Simulation summary

| formula | symmetry | system | method | remark | result |
|---|---|---|---|---|---|
| Cu$_{2}$SSe$_{3}$SiZn | P1 | neutral vacancy on the selenium sublattice (site 1 of 2), supercell size: 40 atoms | GW (G0W0@r²SCAN) | - | calculated gap between filled and empty levels 0.890 eV |
| Mg2Cd2ZnS5 | Imm2 | - | r²SCAN+D3(BJ)-ATM | - | formation energy -1.22 eV per atom |
| CuGePSe | R3m | bismuth replacing selenium, substituted fraction x = 1/13 | vdW-DF3-opt2 | - | density of states within about 0.4 eV of the Fermi level 0.253 states/eV per atom |
| Bi$_{4}$Sc$_{5}$Sn (110) surface | I4/m | 6.6 Å slab | PBEsol | - | density of states within about 0.2 eV of the Fermi level 0.609 states/eV per atom |
| AgAuH$_{6}$Rb$_{2}$ | I4/mmm | - | HSE06 | - | calculated smallest direct gap 3.200 eV |
| Hg$_{3}$S$_{4}$Zn | - | thin (010)-oriented layer, approximately 8 Å thick, indexed in the ordered unit cell, with Te on the outermost S sites | r²SCAN | - | electron affinity 3.98 eV |
| Ca$_{3}$CuPt$_{3}$ | Cmcm | - | optPBE-vdW | - | density of states within about 0.4 eV of the Fermi level 0.409 states/eV per atom |
| Ge3SiC | Cm | (010) surface, 7.3 Å film | optB88-vdW | - | calculated smallest direct gap 0.497 eV |
| C$_{8}$La (10$\bar{1}$1) surface | P6/mmm | 9.5 Å slab | TM | - | work function 1.93 eV |
| 4H-BaO$_{3}$Ru | P6$_{3}$/mmc | iron replacing ruthenium, substituted fraction x = 1/8 | HSE06 | - | net spin moment of the cell 5.99 μB; largest spin moment on one atom 4.053 μB |
| BiO$_{6}$Ru$_{2}$ | P$\bar{3}$1m | neutral vacancy on the ruthenium sublattice, supercell size: 27 atoms | r²SCAN | - | mean outward shift of the defect site's first shell of neighbours 0.245 Å; largest shift of a host atom 0.333 Å |
| Hf$_{2}$S$_{6}$Ti | P$\bar{3}$1m | - | PET-OMAD-S (machine-learned potential) | doubtful: it includes the strain energy of another functional's geometry | formation energy -1.51 eV per atom |
| AlCl6Rh | - | Pt-on-Rh substitution in a sheet, site fraction 1/4 | vdW-DF-cx | - | net spin moment of the cell 1 μB; largest spin moment on one atom 0.486 μB |
| Sr2ZnWO6 | I4/m | K substituting for Sr, 1 in 6 | r²SCAN+rVV10 | doubtful | net spin moment of the cell 0.161 μB; largest spin moment on one atom 0.030 μB |
| CoHf$_{2}$Sn (100) surface | P2$_{1}$/m | 16.3 Å slab | r²SCAN | - | density of states within about 0.2 eV of the Fermi level 0.689 states/eV per atom |
| Se$_{2}$Te | R$\bar{3}$m | atomically thin sheet, N = 5 layers | r²SCAN+D3(BJ) | - | electron affinity 5.26 eV |
| CoU (110) surface | I2$_{1}$3 | 4.4 Å slab | SOGGA | doubtful | net magnetic moment 0.49 μB per atom |
| NbW (111) surface | Fd$\bar{3}$m | 7.4 Å slab | PBEsol+SOC | - | density of states within about 0.2 eV of the Fermi level 1.041 states/eV per atom |
| Au$_{3}$V (100) surface | P4/nmm | 4.7 Å slab | HSE06 | doubtful: it includes the strain energy of another functional's geometry | surface energy 1.10 J/m² |
| Co$_{4}$NiRu$_{3}$ | P$\bar{4}$m2 | - | HSE12s | doubtful: the run may have ended in a false, metastable or unconverged electronic or spin state | net magnetic moment 1.44 μB per atom |
| CoNiSi$_{2}$ | Pmc2$_{1}$ | - | PBEsol | - | formation energy -0.63 eV per atom |
| AuPtSn$_{2}$Sr (100) surface | P4/nmm | 9.4 Å slab | r²SCAN | doubtful | density of states within about 0.2 eV of the Fermi level 0.505 states/eV per atom |
| GeIn$_{2}$NiO$_{6}$ | R3 | - | HSE06 | - | calculated widest gap near the Fermi level 3.114 eV; calculated gap between filled and empty levels 3.114 eV; largest spin moment on one atom 1.745 μB |
| CInYb$_{3}$ | Pm$\bar{3}$m | - | rVV10 | - | density of states within about 0.4 eV of the Fermi level 1.257 states/eV per atom |